B6Co2HfZr (space group C2/m, #12) was studied in r2SCAN, where its density equals 8.162 g/cm³, its mean distance to the nearest neighbour equals 1.962 Å, its lattice constant a equals 17.83 Å, its lattice constant b equals 3.321 Å, its lattice constant c equals 6.219 Å and its β of the conventional cell equals 90.00 °.